Computed values

PBEsol, of the electrons alone, at long wavelengths predicts that NbO2(ClO2) (P21) has a real part of the refractive index of 2.236 and a Δn of 0.422. r²SCAN, of the electrons alone predicts that NaLiWO4 (Imma) has a real part of the refractive index of 1.708 and a Δn of 0.029. r²SCAN, of the electrons alone, at long wavelengths gives LaMgNSe (P3m1) a real part of the refractive index of 2.424 and a Δn of 0.184. r²SCAN, of the electrons alone, at long wavelengths predicts that SrCaZr2O6 (Pmc21) has a real part of the refractive index of 2.064 and a Δn of 0.012. r²SCAN, of the electrons alone, at long wavelengths predicts that Li3BN2 (lithium boronitride) (P42/mnm) has a real part of the refractive index of 1.909 and a Δn of 0.060. r²SCAN, of the electrons alone, at long wavelengths predicts that TlC4N3 (thallium(I) tricyanomethanide) (P-1) has a real part of the refractive index of 1.738 and a Δn of 0.331. r²SCAN, of the electrons alone, at long wavelengths gives Cs3AsO4 (caesium arsenate) (Imm2) a real part of the refractive index of 1.664 and a Δn of 0.019. r²SCAN, of the electrons alone, at long wavelengths predicts that Ba8Hf7TiO24 (P4mm) has a real part of the refractive index of 2.108 and a Δn of 0.016.